First-principles data

Formula	Symmetry	Case	Theory	Remark	Result
(110)-oriented ordered CdS0.5Se0.5 surface	#122	6.3 Å film	HSE06	-	electron affinity (EA) 3.80 eV
(11-20)-oriented CoNi2Zn surface	#166	7.5 Å film	PBEsol	-	magnetization M 0.68 μB/atom
SnGeBi4Se8	#8	2D sheet, 1 layer	HSE06+D3(BJ)	doubtful	electron affinity (EA) 5.75 eV
SrPtZn	P4/nmm	(100) surface, 8.7 Å film	rev-vdW-DF2	-	work function Φ 3.37 eV